Simulation summary

[r2SCAN] a-InGaZnO4 at a low density of 4.75 g/cm³, O atom (bonded to 2 Ga and 1 Zn; 3.43 Å from the defect) at an O vacancy (charge 0; the missing O was bonded to 2 In, 1 Ga and 1 Zn; nearest metals Ga at 2.0 Å, Zn at 2.5 Å, In at 2.6 Å, In at 2.9 Å and Zn at 3.3 Å) (remark: such values missed their lab check; a learned potential made the glass): quadrupole coupling C_Q of ¹⁷O = 4.35 MHz, field-gradient asymmetry η = 0.18